formula; case; functional; d(H–P) at the TS (bond formed) [Å]; d(C–H) at the TS (bond cleaved) [Å]; transition-state interatomic distance of the As–C bond broken in the reaction, smaller of two values [Å]; transition-state interatomic distance of the As–C bond broken in the reaction, larger of two values [Å]; minimum possible magnitude of the imaginary frequency at the saddle point [cm^-1]
otherwise clean InP(110) surface; "reaction AsHC(CH3)3* → AsH* + H* + CH2C(CH3)2(g) (β-hydride elimination; the group's β H atom goes to a surface P atom that is bonded to its site) at two bonded surface atoms (In-AsHC(CH3)3 and P-H), periodic surface cell, 1.47 nm²"; r2SCAN+rVV10; 1.75; 1.34; 3.55; 4.28; 816